{"compound": "non-crystalline SiO₂ with 4.1 surface OH groups per square nanometer", "system": "(cyclopentadienyl)indium adsorbed on a full inhibitor layer of (dimethylamino)trimethylsilane (bound by SiMe3(NMe2) + H* → SiC3H9* + C2H7N; 2.8 per nm²), slab cell with a surface area of 1.45 nm²", "method": "r²SCAN+rVV10", "remark": "not checked against measurements; one patch of a glass that a learned potential made; the slab has a lower form", "adsorption energy for molecular (undissociated) adsorption, negative if favourable [eV]": -0.44}